Calculated properties

r2SCAN meta-GGA run on LaCuO₂ (P6₃/mmc), temperature: 300, grain: 1000 finished: lattice thermal conductivity along [001] at 300 K obtained by solving the BTE with r2SCAN force constants = 15.80 W/(m·K)
r2SCAN meta-GGA run on OsSiS (Pmn2₁), (112) slab (remark: may be polar) finished: specific surface energy = 1.6 J m-2
Boltzmann equation in r²SCAN run on Sr₄Si₄C₃ (P2₁), temperature: 300 finished: r2SCAN BTE lattice thermal conductivity at 300 K, averaged over x, y and z = 0.70 W/(m·K), smallest principal value of the lattice thermal conductivity tensor at 300 K from the Boltzmann transport equation with r²SCAN = 0.55 W/(m·K), max/min LTC anisotropy at 300 K (DFT-r2SCAN + BTE) = 1.81, mode-averaged phonon linewidth normalized by frequency at 300 K with the r2SCAN meta-GGA = 4.5 %, relative coherence contribution to the lattice thermal conductivity at 300 K (r2SCAN) = 35 %
r2SCAN meta-GGA run on GdYH₂O₂ (P4/nmm) finished: bulk modulus = 124 GPa
DFT (PBEsol) run on MgPd₅Te₂ (I4/mmm) finished: bulk modulus = 48 GPa
G0W0 with the Bethe-Salpeter equation (from r²SCAN) run on Lu₃YO₆ (Ia3̄) finished: theoretical optical energy gap from BSE on top of G0W0 = 5.68 eV, lowest direct excitonic transition energy from G₀W₀ and the Bethe–Salpeter equation = 5.69 eV, theoretical electron–hole binding energy counted in the optical gap E_opt = 0.37 eV
r2SCAN meta-GGA run on Be₃CoS₄ (I4̄2m), temperature: 300 finished: four-phonon contribution to the total scattering rate of heat-carrying phonons at 300 K (BTE, r2SCAN) = 4.7 %, mean free path above which phonons carry half of the heat at 300 K (Boltzmann transport, r²SCAN) = 215.4 nm
r²SCAN+U run on HgNiO₂ (R3̄m), temperature: 300 (remark: without scattering by spins) finished: largest eigenvalue of κ_lat (r2SCAN+U, phonon BTE, T = 300 K) = 29.52 W/(m·K), average κL at 300 K without isotope scattering (r2SCAN+U, phonon BTE) = 21.78 W/(m·K), κph,a (300 K, r2SCAN+U BTE) = 17.15 W/(m·K), κ_lat,b (300 K, BTE, r²SCAN+U) = 17.15 W/(m·K), κph ∥ c (300 K, BTE, r2SCAN with Hubbard U) = 29.52 W/(m·K)
HISS run on ordered Al₂CSe₀.₅S₀.₅ (I4̄) finished: theoretical HISS band gap = 2.73 eV, theoretical difference between the lowest direct and fundamental band gaps (E_dir − Eg) in HISS = 0.00 eV
r²SCAN, for its lowest face run on Ga₂GeO₅ (C2/m) finished: surface energy = 0.42 J m-2, surface IP = 7.40 eV
HSE06 hybrid DFT run on BaXeF₈ (P422) finished: theoretical direct band gap = 4.52 eV, theoretical band gap including spin-orbit coupling = 4.20 eV
r2SCAN meta-GGA run on Sc₂ZrTe₂ (I4/mmm), (001) slab finished: specific surface energy = 0.1 J m-2